{"compound": "thallium-doped R3m InGaZnO₄ with a dopant concentration of 1.4×10²¹ cm⁻³ (11.1% of the gallium sites)", "system": "periodically doped crystal, Ga and Zn segregated by layer, neutral dopants, cell held at the pristine r2SCAN size and shape, no spin-orbit interaction", "method": "LAK on r2SCAN geometries", "remark": "the same calculation in HSE06 missed its lab check", "calculated doping-induced band gap change between the host-like band edges [eV]": -0.206}